First-principles data

According to HSE06 on r²SCAN geometries, an O atom (bonded to 2 In and 1 Ga; to 2 In, 1 Ga and 1 Zn without the defect; 3.15 Å from the defect) at an O vacancy (charge 0; the missing O was bonded to 2 Ga and 1 Zn; nearest metals Ga at 1.4 Å, Ga at 1.5 Å, Zn at 2.8 Å, In at 2.9 Å and In at 3.4 Å) in InGaZnO₄ in the amorphous state (remark: such values missed their lab check; a learned potential made the glass; includes a lasting rearrangement of the glass) has a ¹⁷O QCC (C_Q) of 5.48 MHz.